GaN, complex formed by the nitrogen self-interstitial and a tin-on-gallium substitution, in the q = 0 charge state; r2SCAN (remark: such values missed their lab check); defect-induced change in the 1s binding energy of one nitrogen atom 3.2 Å from the center of the defect (initial-state model, relative to the perfect crystal) -0.32 eV; defect-induced change in the 1s binding energy of one nitrogen atom 3.4 Å from the center of the defect (initial-state model, relative to the perfect crystal) 0.11 eV; defect-induced change in the 1s binding energy of one nitrogen atom 3.5 Å from the center of the defect (initial-state model, relative to the perfect crystal) -0.32 eV; defect-induced change in the 1s binding energy of one nitrogen atom 3.9 Å from the center of the defect (initial-state model, relative to the perfect crystal) -0.26 eV; defect-induced change in the 1s binding energy of one nitrogen atom 4.0 Å from the center of the defect (initial-state model, relative to the perfect crystal) 0.01 eV; defect-induced change in the 1s binding energy of one nitrogen atom 4.2 Å from the center of the defect (initial-state model, relative to the perfect crystal) 0.20 eV
beta-Si3N4 in P63/m, #176, complex formed by hydrogen at an interstitial site and a germanium-on-silicon substitution, in the q = +1 charge state; r2SCAN (remark: such values missed their lab check); defect-induced change in the 1s binding energy of one nitrogen atom 3.3 Å from the center of the defect (initial-state model, relative to the perfect crystal) 0.66 eV; defect-induced change in the 1s binding energy of one nitrogen atom 3.7 Å from the center of the defect (initial-state model, relative to the perfect crystal) 0.57 eV
AlN, complex formed by hydrogen at an interstitial site and a boron-on-aluminum substitution, in the q = -1 charge state; r2SCAN (remark: such values missed their lab check); nitrogen 1s initial-state chemical shift in binding energy, referenced to the perfect lattice and averaged over the 2 atoms in the lower-valued of 2 distinct sets lying 1.8 Å from the centre of the defect -0.19 eV; initial-state N 1s core-level binding energy shift relative to the pristine crystal for an atom 1.8 Å from the defect center (higher value of 2 inequivalent site types at that distance) -0.11 eV; initial-state N 1s BE shift vs. pristine bulk (one atom at 2.6 Å from the defect center, lower-valued of 2 distinct environments there) -0.63 eV; initial-state N 1s core-level binding energy shift relative to the pristine crystal, averaged over 2 atoms at 2.6 Å from the defect center (higher value of 2 inequivalent site types at that distance) -0.46 eV; defect-induced change in the 1s binding energy of one nitrogen atom 3.5 Å from the center of the defect (initial-state model, relative to the perfect crystal) -2.03 eV; defect-induced change in the 1s binding energy of one nitrogen atom 3.8 Å from the center of the defect (initial-state model, relative to the perfect crystal) -0.61 eV
Si2N2O in Cmc21, C on N's site next to a vacancy of O, charge -1; r2SCAN (remark: such values missed their lab check); defect-induced change in the 1s binding energy of one nitrogen atom 2.4 Å from the center of the defect (initial-state model, relative to the perfect crystal) -0.72 eV; defect-induced change in the 1s binding energy of one nitrogen atom 2.5 Å from the center of the defect (initial-state model, relative to the perfect crystal) -0.70 eV; defect-induced change in the 1s binding energy of one nitrogen atom 3.0 Å from the center of the defect (initial-state model, relative to the perfect crystal) -0.86 eV; defect-induced change in the 1s binding energy of one nitrogen atom 3.2 Å from the center of the defect (initial-state model, relative to the perfect crystal) -0.88 eV; defect-induced change in the 1s binding energy of one nitrogen atom 3.4 Å from the center of the defect (initial-state model, relative to the perfect crystal) -0.91 eV; initial-state N 1s BE shift vs. pristine bulk (one atom at 3.5 Å from the defect center, lower-valued of 2 distinct environments there) -0.90 eV
h-BN in P63/mmc, C on N's site, at the measured lattice, charge -1; r2SCAN (remark: such values missed their lab check); initial-state N 1s core-level binding-energy shift relative to the perfect crystal, averaged over 6 atoms 2.5 Å from the defect center -1.25 eV; defect-induced change in the 1s binding energy of one nitrogen atom 3.6 Å from the center of the defect (initial-state model, relative to the perfect crystal) -0.63 eV